Computed values

Compound	Case	Functional	Remark	E<sub>t</sub> − E<sub>v</sub> (+2/0), a-ZrO<sub>2</sub> [eV]
oxygen vacancy (V_O) close to the interface between amorphous ZrO<sub>2</sub> and amorphous Al<sub>2</sub>O<sub>3</sub>	0.6 Å from interface 2 in a-ZrO<sub>2</sub>, coordinated by 1 Al and 3 Zr	TASK	one site in one model; a nearby site is lower; a lower state of another sort isn't counted; a lower structure may be missing; the same calculation in HSE06 missed its lab check	3.07